{"compound": "InSe", "system": "atomically thin sheet, +1% in-plane biaxial strain", "method": "HSE06", "calculated E_g (direct) [eV]": 2.094}